Simulation summary

| crystal | symmetry | case | functional | remark | result | measured |
|---|---|---|---|---|---|---|
| V2AlC MAX phase | P63/mmc, #194 | -2.4% biaxial strain parallel to (11-20), zero out-of-plane strain | r2SCAN | - | average DOS within approximately ±0.2 eV of the Fermi level 0.497 states/eV per atom; energy relative to the unstrained structure 20.65 meV per atom; average in-plane normal stress (+ tensile, − compressive) -12.23 GPa | - |
| orthorhombic TiCu2 | Cmcm, #63 | - | r2SCAN | - | cell parameter a 7.918 Å; b 4.523 Å; c lattice constant 4.376 Å; mass density 7.415 g/cm³; mean nearest-neighbor separation 2.561 Å; minimum first-shell distance around Ti 2.564 Å | - |
| InB4P3As2 | R3m | - | LDA | - | average DOS within approximately ±0.2 eV of the Fermi level 0.181 states/eV per atom | - |
| triclinic MgCu2In2S5 | P1, #1 | - | r2SCAN | - | cell parameter a 6.782 Å; b 6.783 Å; c lattice constant 10.45 Å; mass density 4.172 g/cm³; mean nearest-neighbor separation 2.351 Å | - |
| orthorhombic BaSiO3 | P212121, #19 | (100) in-plane biaxial strain of -1.2% | r2SCAN | - | volume per atom 15.8 Å³/atom | - |
| triclinic C9H6AuClN3PS3 | P-1, #2 | P = 6 GPa | LDA | - | directionally averaged hole effective mass (harmonic mean) 1.403 m₀ | - |
| C6HF5O | Cc | -3% uniaxial strain along [100], other dimensions held | r²SCAN+D3(BJ) | doubtful | directionally averaged hole effective mass (harmonic mean) 7.115 m₀ | - |
| monoclinic Ru4Co2NiAl7 | C2/m, #12 | - | r2SCAN | doubtful: it includes the strain energy of another functional's geometry | enthalpy of formation -0.72 eV atom⁻¹ | - |
| orthorhombic ordered Sn0.25Ge0.75S | Pmmm, #47 | - | r2SCAN | - | volume per atom 20.8 Å³/atom | - |
| tetragonal AuZn2Sn | P4/mmm, #123 | keeping the AuZn2Ag lattice | HSE06 | - | average DOS within approximately ±0.2 eV of the Fermi level 0.268 states/eV per atom | - |
| K2BaIrO4 | I-4m2 | +2% biaxial strain in the (001) plane | AK13 | - | max. atomic spin moment ms 1.749 μB | - |
| tetragonal Ir2Mo2Si3Ge | P4mm, #99 | - | r²SCAN+rVV10 | - | average DOS within approximately ±0.2 eV of the Fermi level 0.651 states/eV per atom | - |
| Fe2Pd3Pt2Ni | Amm2 | - | EAM (force field) | - | volume per atom 13.5 Å³/atom | - |
| orthorhombic Ag2CrSe2F | Pmmn, #59 | ↑↓↑↓ spin stacking of (010) planes | HSE06 | - | calculated energy band gap 0.59 eV | - |
| fcc Au | - | (111) in-plane biaxial strain of -1.5% | PBEsol | - | average DOS within approximately ±0.2 eV of the Fermi level 0.283 states/eV per atom; ⟨vF⟩ 13.45 10⁵ m/s; average in-plane normal stress (+ tensile, − compressive) -3.108 GPa | - |
| Heusler TiCo2Sn | Fm-3m | +1.5% biaxial strain in the (110) plane | rSCAN | - | magnetic moment 0.50 μ_B/atom | unstrained TiCo2Sn (full Heusler, Fm-3m): saturation moment per atom 0.49 μB |
| B3 BeS | - | - | LDA (VWN) | - | calculated Eg (direct) 5.464 eV | - |
| TiRe3S4Se4 | P3m1 | - | r²SCAN+D3(BJ) | - | volume per atom 19.5 Å³/atom | - |
| trigonal Ti2SnS3Se3 | P3m1, #156 | uniaxial strain ε = -0.5% along [1-100] | r²SCAN+rVV10 | - | volume per atom 22.0 Å³/atom | - |
| rhombohedral Ta3WSe8 | R-3m, #166 | - | rMS-RPBEl | doubtful: it includes the strain energy of another functional's geometry | enthalpy of formation -0.55 eV atom⁻¹ | - |
| cubic Pt2In | Fm-3m, #225 | P = 15 GPa | PBEsol | - | volume per atom 17.6 Å³/atom | - |
| tetragonal Sc4LiAg3 | P4/mmm, #123 | - | rev-vdW-DF2 | - | calculated energy band gap 0.00 eV | - |
| rhombohedral Ba2LaTaO6 | R-3, #148 | -1.5% biaxial strain parallel to (11-20), zero out-of-plane strain | PBEsol | doubtful: the cells may differ in a second way, such as a distortion that only some of them made, so their differences needn't come from the stated change | calculated Eg (direct) 3.745 eV | - |
| Mg3WN4 | C2/m | - | HSE06 | - | CBM effective mass 1.19 m₀ | - |